Simulation summary

formula, space group, system, theory, remark, result
GaInSe₂, "P6₃mc, #186", -, RPBE+D3, -, calculated E_gap 0.39 eV
HAlO₂, -, "two-dimensional (2D) nanosheet, -1.2% uniaxial strain in its plane, at right angles to a shortest lattice vector", HSEsol, "doubtful: the run may have ended in a false, metastable or unconverged electronic or spin state", calculated E_gap 5.78 eV
NiPdSi₂, "P2₁/m, #11", +2% biaxial strain in the (001) plane, DFT-PBE, -, density of states within about 0.2 eV of the Fermi energy 0.308 states/eV per atom; strain energy 7.576 meV atom⁻¹; average in-plane stress (tensile positive) 4.310 GPa
Al₂GaIn₂P₅, "Cm, #8", +0.75% biaxial strain in the (100) plane, MACE-MPA-0 (machine-learned potential), -, volume per atom 23.2 A^3/atom